Calculated properties

Task: estimate the r2SCAN+rVV10 on rescaled rev-vdW-DF2 geometries result for atomic oxygen incorporated interstitially just below the Al-terminated (110) facet of Al3Ti (the most weakly bound atom of an adsorbed layer of 5.7 O atoms/nm² (4 per cell), with the others left on the surface, most stable site 2.15 to 4.3 Å deep) (remark: the same calculation in rev-vdW-DF2 missed its lab check on pure metals; reference state: metastable, as a structure with another adatom moved lies lower).
Answer: energy relative to the O adatom 1.64 eV